Calculated properties

Calculations on TcBi31As16TeS31 (space group Pm) with r2SCAN+rVV10 (remark: the magnetic order is undecided) yield a largest atomic moment of 1.38 μB, a magnetisation of 0.00 T and a lead of parallel spins over the best other order of -1 meV per magnetic atom.

With r²SCAN, we obtain for Zn3Ni7 (space group Cmmm) (remark: the magnetic order is undecided) a largest atomic moment of 0.56 μB, a magnetisation of 0.27 T, a size of the spin polarisation at Fermi level of 52 % and a lead of parallel spins over the best other order of 3 meV per magnetic atom.

With r2SCAN+rVV10, we obtain for β-TiBr3 (space group P63/mcm) a largest atomic moment of 0.64 μB, a magnetisation of 0.00 T and a lead of parallel spins over the best other order of -91 meV per magnetic atom.

Calculations on Cu6Ge5O17BF (space group P1) with r2SCAN+U yield a largest atomic moment of 0.71 μB, a magnetisation of 0.00 T and a lead of parallel spins over the best other order of -29 meV per magnetic atom.

With r²SCAN, we obtain for W2NiO6 (space group P4_2/mnm) a largest atomic moment of 1.54 μB, a magnetisation of 0.00 T and a lead of parallel spins over the best other order of -11 meV per magnetic atom.

Calculations on NiGe(OH)6 (space group P21) with r2SCAN+U (remark: the magnetic order is undecided) yield a largest atomic moment of 1.71 μB, a magnetisation of 0.21 T and a lead of parallel spins over the best other order of 0.0 meV per magnetic atom.

With r2SCAN+U, we obtain for KCu3Ni3ScP8O28 (space group P1) a largest atomic moment of 1.74 μB, a magnetisation of 0.02 T and a lead of parallel spins over the best other order of -7.4 meV per magnetic atom.

With r²SCAN, we obtain for Pt5Fe4 (space group I4/mmm) (remark: the magnetic order is undecided) a largest atomic moment of 3.34 μB, a magnetisation of 1.36 T, a size of the spin polarisation at Fermi level of 52 % and a lead of parallel spins over the best other order of 2 meV per magnetic atom.

Calculations on TiZr4Ge3 (space group I4/mcm) with r²SCAN yield a largest atomic moment of 0.44 μB, a magnetisation of 0.00 T, a size of the spin polarisation at Fermi level of 0.00 % and a lead of parallel spins over the best other order of -7 meV per magnetic atom.

With r²SCAN, we obtain for ZrUC2 (space group R-3m) a largest atomic moment of 0.84 μB, a magnetisation of 0.00 T, a size of the spin polarisation at Fermi level of 0.00 % and a lead of parallel spins over the best other order of -21 meV per magnetic atom.

With r²SCAN, we obtain for LaCr4C4 (space group I4/m) a largest atomic moment of 1.43 μB, a magnetisation of 0.00 T, a size of the spin polarisation at Fermi level of 0.00 % and a lead of parallel spins over the best other order of -8 meV per magnetic atom.

Calculations on Cr2Mo3O12 (space group R-3) with r²SCAN yield a largest atomic moment of 2.32 μB, a magnetisation of 0.00 T and a lead of parallel spins over the best other order of -17 meV per magnetic atom.

With r²SCAN, we obtain for Rh2NiO6 (space group P4_2/mnm) a largest atomic moment of 0.87 μB, a magnetisation of 0.27 T, a size of the spin polarisation at Fermi level of 64 % and a lead of parallel spins over the best other order of 5 meV per magnetic atom.

With r2SCAN+rVV10, we obtain for Th6GdPb4LiCl36 (space group P1) (remark: the magnetic order is undecided) a largest atomic moment of 6.95 μB, a magnetisation of 0.06 T and a lead of parallel spins over the best other order of 0.0 meV per magnetic atom.

Calculations on ordered MnCoGe0.5Si0.5 (space group P4mm) with r²SCAN yield a largest atomic moment of 3.74 μB, a magnetisation of 0.00 T, a size of the spin polarisation at Fermi level of 0.00 % and a lead of parallel spins over the best other order of -64 meV per magnetic atom.

Calculations on NaMn5Al4Si5O24As (space group I-4c2) with r2SCAN+U (remark: the magnetic order is undecided) yield a largest atomic moment of 4.36 μB, a magnetisation of 0.15 T and a lead of parallel spins over the best other order of -2.4 meV per magnetic atom.

With r²SCAN, we obtain for PbPt24Ni6Y (space group P4/mmm) (remark: the magnetic order is undecided) a largest atomic moment of 1.24 μB, a magnetisation of 0.27 T and a size of the spin polarisation at Fermi level of 4 %.

With r²SCAN, we obtain for CaRuAl (space group Imma) a largest atomic moment of 0.79 μB, a magnetisation of 0.16 T, a size of the spin polarisation at Fermi level of 5 % and a lead of parallel spins over the best other order of 17 meV per magnetic atom.

With PBEsol, we obtain for CuH2S2O8 (space group P2_1/c) a largest atomic moment of 0.64 μB, a magnetisation of 0.08 T and a lead of parallel spins over the best other order of 1 meV per magnetic atom.

With r2SCAN+U, we obtain for Li2MgMnSc2O6 (space group Fddd) a largest atomic moment of 4.22 μB, a magnetisation of 0.00 T and a lead of parallel spins over the best other order of -2 meV per magnetic atom.

With r²SCAN, we obtain for GaFe6Te2 (space group Cmcm) (remark: the magnetic order is undecided) a largest atomic moment of 2.86 μB, a magnetisation of 1.23 T, a size of the spin polarisation at Fermi level of 28 % and a lead of parallel spins over the best other order of 1 meV per magnetic atom.

Calculations on Ti3Al2Bi (space group P4/nmm) with r²SCAN (remark: the magnetic order is undecided) yield a largest atomic moment of 1.01 μB, a magnetisation of 0.00 T, a size of the spin polarisation at Fermi level of 0.00 % and a lead of parallel spins over the best other order of -2 meV per magnetic atom.

Calculations on Ir3Fe (space group P6_3/mmc) with r²SCAN yield a largest atomic moment of 3.18 μB, a magnetisation of 0.00 T, a size of the spin polarisation at Fermi level of 0.00 % and a lead of parallel spins over the best other order of -60 meV per magnetic atom.

With r²SCAN, we obtain for Pt5Mn5Sb4 (space group I-4) (remark: the magnetic order is undecided) a largest atomic moment of 4.26 μB, a magnetisation of 0.00 T, a size of the spin polarisation at Fermi level of 0.00 % and a lead of parallel spins over the best other order of -4 meV per magnetic atom.

With r²SCAN, we obtain for TiTlPb (space group Fddd) (remark: the magnetic order is undecided) a largest atomic moment of 0.79 μB, a magnetisation of 0.00 T, a size of the spin polarisation at Fermi level of 0.00 % and a lead of parallel spins over the best other order of -2.3 meV per magnetic atom.

Calculations on In2Mn4HgTe4O24 (space group P-1) with r2SCAN+U yield a largest atomic moment of 2.54 μB, a magnetisation of 0.00 T and a lead of parallel spins over the best other order of -1 meV per magnetic atom.

With r²SCAN, we obtain for Ir5FeLa4 (space group Pmna) a largest atomic moment of 2.93 μB, a magnetisation of 0.00 T, a size of the spin polarisation at Fermi level of 0.00 % and a lead of parallel spins over the best other order of -32 meV per magnetic atom.

With r2SCAN+U, we obtain for NiMg3O4 (space group Cmmm) a largest atomic moment of 1.69 μB, a magnetisation of 0.00 T and a lead of parallel spins over the best other order of -3 meV per magnetic atom.

Calculations on BeLa7Ca16Sb8O48 (space group P1) with r2SCANh (remark: the magnetic order is undecided) yield a largest atomic moment of 0.68 μB and a magnetisation of 0.01 T.

Calculations on Ba3O14 (space group C2/m) with r2SCAN+rVV10 yield a largest atomic moment of 0.57 μB, a magnetisation of 0.00 T and a lead of parallel spins over the best other order of -9 meV per magnetic atom.

With r2SCAN+U, we obtain for ordered Ba0.5Sr0.5Ni2V2O8 (space group I-4c2) a largest atomic moment of 1.68 μB, a magnetisation of 0.00 T and a lead of parallel spins over the best other order of -14 meV per magnetic atom.

Calculations on Gd2KONI2 (space group Cmme) with r2SCAN+rVV10 yield a largest atomic moment of 6.82 μB, a magnetisation of 0.00 T and a lead of parallel spins over the best other order of -8.9 meV per magnetic atom.